Calculated properties

When SnPt2TiCa (I-4m2) is calculated with r2SCAN, the density ρ is 9.593 g/cm3, the average distance from each atom to its closest neighbor is 2.743 Å, the a is 4.198 Å, the c is 11.72 Å and the avg. NN distance at the Sn site (4 neighbors) is 2.667 Å.

When VLaO4 (I41/a) is calculated with PBEsol, the density ρ is 5.329 g/cm3, the average distance from each atom to its closest neighbor is 1.848 Å, the a is 5.167 Å, the c is 11.85 Å and the avg. NN distance at the V site (4 neighbors) is 1.719 Å.